DFT results

3C-SiC (F4̄3m), Ag_Si center, lowest-energy configuration for each charge state; r2SCAN meta-GGA (remark: the spin is unsure; not checked against measurements); charge-state -1 relaxation volume, Fermi level pinned to the valence band edge 9.1 Å³; relaxation volume ΔV_rel of the -1 charge state, Fermi energy at the conduction band edge 9.6 Å³; rate of change of the formation energy with equibiaxial tensile strain in (001), charge -1, Fermi level at the top of the valence band -175 meV/%; minimum ∂E_form/∂ε over orientations, uniaxial tension along [110] with lateral relaxation, charge state -1, Fermi level at Ev -105 meV/%; upper limit over orientations of the formation energy vs. tensile strain slope, uniaxial stress along [110], charge -1, Fermi energy at the valence band edge -81 meV/%
hexagonal La₂O₃, F_O–Ge_La complex, lowest-energy configuration for each charge state; r2SCAN meta-GGA (remark: not checked against measurements); relaxation volume of the defect with charge 0 4.0 Å³; biaxial strain coefficient of the formation energy, (001) plane, tensile strain positive, charge state q = 0 36 meV/%; lowest slope of formation energy vs. tensile strain among defect orientations, uniaxial stress along [100], charge 0 7 meV/%; strain derivative of the defect formation energy for uniaxial stress along [100] (tensile strain positive), charge state 0, maximum over defect orientations 7 meV/%
monoclinic HfO₂, C_O–Sc_Hf complex, lowest-energy configuration for each charge state; HSE06 hybrid DFT (remark: the spin is unsure; not checked against measurements); charge-state +1 relaxation volume, Fermi level pinned to the valence band edge 0.3 Å³; relaxation volume ΔV_rel of the +1 charge state, Fermi energy at the conduction band edge 0.3 Å³
2H-AlN, Be_Al–Ca_Al complex, lowest-energy configuration for each charge state; DD-r2SCAN (remark: the pair may not be bound; not checked against measurements); charge-state -2 relaxation volume, Fermi level pinned to the valence band edge 9.0 Å³; relaxation volume ΔV_rel of the -2 charge state, Fermi energy at the conduction band edge -5.0 Å³; rate of change of the formation energy with equibiaxial tensile strain in (001), charge -2, Fermi level at the top of the valence band -447 meV/%; dE^f/dε under [100] uniaxial tension, charge state -2, EF = EV -159 meV/%